* Gd₂MgGe₂ (P4/mbm, no. 127): PBEsol magnetic moment 2.83 Bohr magnetons per atom
* MoHfN₂ (P6̄m2, no. 187): PET-MAD-S 1.6 (machine-learned potential) (remark: without LO-TO splitting) highest optical phonon frequency at Γ 514 cm-1
* CuCr2S4 (Fd-3m), started as Fd-3m: SevenNet-0 (machine-learned potential) ΔE relative to I41/amd 0.000 meV per atom
* Bi₂O₂Te (bismuth oxytelluride) (I4/mmm, no. 139), on the lattice of Bi2O2Se: PBE (remark: doubtful: so small a gap may close between the k-points) calculated energy band gap 0.05 eV